Task: estimate the DFT (PBEsol) result for rhombohedral Ni$_4$Ti in No. 166.
Answer: lowest zone-centre optic mode frequency (negative when imaginary) 72.37 1/cm

Task: estimate the PET-OMat-S (machine-learned potential) result for tetragonal Ta$_8$Ge in No. 139.
Answer: lowest zone-centre optic mode frequency (negative when imaginary) 57.66 1/cm

Task: estimate the rVV10 result for triclinic C$_{20}$H$_{10}$N$_2$ in No. 2 (at p = 3 GPa).
Answer: lowest zone-centre optic mode frequency (negative when imaginary) 57.27 1/cm

Q: What does MACE-MPA-0 (machine-learned potential) give for trigonal CGe$_8$Si$_3$ in No. 156?
A: The lowest zone-centre optic mode frequency (negative when imaginary) is 42.22 1/cm.

Q: What does SevenNet-0 (machine-learned potential) give for tetragonal Ru$_4$La$_2$GeSb$_3$ in No. 115?
A: The lowest zone-centre optic mode frequency (negative when imaginary) is 47.58 1/cm.

Task: estimate the PET-OMat-S (machine-learned potential) result for tetragonal Zn$_2$BeCdS$_4$ in No. 121.
Answer: lowest zone-centre optic mode frequency (negative when imaginary) 80.08 1/cm

Q: What does DFT (PBEsol) give for monoclinic YBa$_2$SrTe$_4$ in No. 10?
A: The lowest zone-centre optic mode frequency (negative when imaginary) is 48.79 1/cm.

Q: What does SevenNet-0 (machine-learned potential) give for RbPbBi in P63mc?
A: The lowest zone-centre optic mode frequency (negative when imaginary) is 15.37 1/cm.

Task: estimate the PET-OMat-S (machine-learned potential) result for tetragonal Be$_2$Hg$_2$MgS$_5$ in No. 119.
Answer: lowest zone-centre optic mode frequency (negative when imaginary) 23.60 1/cm

Q: What does HISS give for rhombohedral Cu$_2$AgBa in No. 166?
A: The lowest zone-centre optic mode frequency (negative when imaginary) is 46.26 1/cm.

Task: estimate the DFT (PBEsol) result for tetragonal CuNb$_8$ in No. 139.
Answer: lowest zone-centre optic mode frequency (negative when imaginary) 109.9 1/cm

Task: estimate the DFT (PBEsol) result for CsTaCl6 in C2/m.
Answer: lowest zone-centre optic mode frequency (negative when imaginary) 29.49 1/cm, relative permittivity ε$_r$ (electronic contribution, averaged over directions) 3.051 and zero-frequency electronic refractive index (directional average) 1.747